Within PBE+D3(BJ), NbMo3Se8 [Pmm2] (-1.5% uniaxial strain along [001]) is found to have an average DOS within approximately ±0.4 eV of the Fermi level of 0.285 states/eV per atom, an E_strain of 2.504 meV per atom and a uniaxial stress (tension positive) of -2.529 GPa.
Within PET-OMat-S+D3(BJ) (machine-learned potential), SnSi7C8 [P3m1] (+3% shear strain between [0001] and [1-100]) is found to have an E_strain of 4.107 meV per atom and a τ_shear of 4.033 GPa.
ordered In0.5Al2.5NAs2 [Pmm2, No. 25] was studied in SevenNet-l3i5 (machine-learned potential) (remark: doubtful: it relaxed to a cell whose proportions differ from the given one's by over 8%), where its E_form equals -0.42 eV/atom.
Within DFT-r2SCAN, InSbNi2O6 [R3] (+2% biaxial strain in the (0001) plane, other dimensions held) is found to have a total magnetic moment per atom of 0.00 μ_B/atom.